When a slab cut parallel to the (110) plane of Pd-Cu-Zn-Al compound PdCuZnAl (approximately 11 Å thick, with Sn on the outermost Al sites) is calculated with HSEsol, the calculated electronic band gap is 0.00 eV.
When the Nb-Cr-Fe-Ru compound Nb$_{2}$CrFe$_{2}$Ru (C2/m, No. 12) is calculated with vdW-DF-C09, the calculated electronic band gap is 0.00 eV.
When hafnium platinum oxide (HfPt$_{2}$O$_{6}$) (P$\bar{3}$1m, No. 162) is calculated with HSE06, the calculated electronic band gap is 3.28 eV.
When the (111) surface of Ni (Fm-3m) (12.0 Å film) is calculated with r²SCAN, the calculated electronic band gap is 0.00 eV. In the lab, bulk Ni (Fm-3m) shows a band gap of 0 eV (a metal, no gap).